Simulation summary

Task: estimate the r2SCAN+U result for triclinic Zn2MnP2O8 (P-1, no. 2).
Answer: shear modulus 38.7 GPa, E-modulus 101 GPa, ν 0.31, volumetric mass density 4.20 g cm⁻³, incompressibility K 85.4 GPa and universal anisotropy index (5G_V/GR + KV/KR − 6) 1.5

Task: estimate the HSE result for Sr2TaMoO6 (Fm-3m).
Answer: largest magnitude of the magnetisation integrated over one Mo-centred atomic sphere 1.55 μ_B

Task: estimate the r²SCAN result for PdAu2Bi (Pmmn).
Answer: average Bader volume per Pd atom 17.4 Å^3, average Bader volume per Au atom 19.8 Å^3 and average Bader volume per Bi atom 22.3 Å^3

Task: estimate the r²SCAN result for Ba2Rh4Si5 (Cmcm).
Answer: reflectivity at 450 nm 49 %, reflectivity at 550 nm 49 %, reflectivity at 633 nm 49 % and reflectivity at 650 nm 50 %

Task: estimate the r²SCAN result for orthorhombic AgCaSr (Pnma, no. 62).
Answer: plasma energy ħω_p 2.98 eV, RMS Fermi velocity 4.05 ×10⁵ m/s, ρλ 23.8 ×10⁻¹⁶ Ω m², ħω_p,min 2.60 eV, largest principal value of ωp 3.35 eV and ρλ along the most favorable axis 20.3 ×10⁻¹⁶ Ω m²

Task: estimate the r2SCAN+rVV10 result for rhombohedral Bi2MgSc (R3m, no. 160).
Answer: V/N 27.8 Å³/atom

Task: estimate the r²SCAN result for hexagonal Mo13CaP9 (P-6m2, no. 187).
Answer: free-carrier plasma energy without interband screening 2.30 eV, smallest principal value of unscreened ħω_p 1.91 eV, energy of the lowest-lying plasmon 21.97 eV, fraction of incident sunlight absorbed by an opaque specimen 41 %, visible transmittance T_vis at a film thickness of 10 nm 20 % and spectral width of the hyperbolic regime 0.00 eV

Task: estimate the r2SCAN+rVV10 result for rhombohedral BiY8Sb3Te4 (R-3m, no. 166).
Answer: density of states at the Fermi level with spin-orbit coupling 0.38 per eV per atom